Computed values

tetragonal GaCu2BTe4 in #82 was studied in TASK, where its computed minimum direct band gap equals 1.514 eV.

tetragonal PbSnIn2 in #119 (uniaxial [010] strain of +2%, laterally clamped) was studied in DFT (r2SCAN), where its computed band gap equals 0.00 eV.

Within DFT (PBEsol), Ba2Zn3Sn in Pmm2 is found to have a ρ_calc of 5.642 g/cm³, an avg. NN distance rNN of 2.921 angstrom, a unit-cell parameter a of 4.529 angstrom, a b-axis length of 4.768 angstrom, a c-axis length of 8.035 angstrom and a Zn-site bond length averaged over the 3 nearest neighbours of 2.633 angstrom.

Within PET-MAD-S 1.6+D3(BJ) (machine-learned potential), rhombohedral RaNa4P2 in #166 (uniaxial [1-100] strain of -3%, laterally clamped) is found to have a strain energy of 5.392 meV/atom and an axial stress under uniaxial loading (tensile positive) of -2.350 GPa.